{"formula": "orthorhombic diniobium pentoxide(010) slab", "sg": "No. 59", "case": "film 19.3 angstroms in thickness", "xc": "PBE0@PBE", "E_vac − E_CBM [eV]": 3.51, "measured": "Nb2O5 (phase not stated): electron affinity = 4.25 eV (from conduction band minimum versus vacuum)"}
{"formula": "HfTiO4", "sg": "I41md", "xc": "PBEsol", "max. Γ phonon freq. (computed cell) [1/cm]": 805.2, "energy of mixing ΔE_mix (reference states: TiO2 and HfO2, both in space group P42/mnm) [meV per atom]": 19.09}
{"formula": "monoclinic ordered W0.5Mo0.5S2", "sg": "No. 12", "case": "atomically thin sheet, layer count 1", "xc": "vdW-DF-cx", "E_vac − E_CBM [eV]": 3.96}
{"formula": "wurtzite CdTe", "sg": "P63mc", "case": "(10-10) surface, 4.0 Å film", "xc": "PBE", "mean nearest-neighbour distance [Å]": 2.803, "separation of the film's two opposite outermost atomic planes [Å]": 2.100, "minimum atomic pair distance r_min [Å]": 2.803}
{"formula": "Si2GeO6", "sg": "C222", "xc": "PBE", "V/N [Å³/atom]": 14.9}
{"formula": "D023 zirconium trialuminide", "case": "zirconium-site hafnium (Hf_Zr), 25% Hf doping", "xc": "RPBE", "density of states within about 0.4 eV of the Fermi energy [states/eV per atom]": 0.286}
{"formula": "Ta3CN2", "sg": "Amm2", "case": "(010) surface, 4.5 Å film", "xc": "r2SCAN", "vacuum work function [eV]": 4.60}
{"formula": "rhombohedral SnSb2Te4", "sg": "No. 166", "case": "atomically thin sheet, 2-layer stack", "xc": "LAK", "valence band maximum below the vacuum level [eV]": 4.64}